Computed values

crystal; system; functional; remark; mean length of the P atom's bonds to the host (in the sixth atomic layer) [Å]; mean length of the P atom's bonds to the host (in the ninth atomic layer) [Å]
clean Si(001)-2×1, strained by +1.5% in its plane; neutral P atom on Si's site, 2.44 nm² cell; r2SCAN+rVV10; the reference's carrier lies at the surface, so it depends on that one's depth; 2.36; 2.36